DFT results

Compound  System  Method  Remark  ⁷¹Ga quadrupole coupling constant (C_Q) [MHz]
InGaZnO4 (amorphous, quench rate = 270 K/ps)  Ga atom (bonded to 4 O; 3.20 Å from the defect) at interstitial H (charge -1; as H on metal; nearest metals Zn at 1.7 Å, In at 1.9 Å, Zn at 2.6 Å, Ga at 2.8 Å and Ga at 3.0 Å)  HSE06 on r2SCAN geometries  such values missed their lab check; a learned potential made the glass; usually not the lowest form at this charge  7.3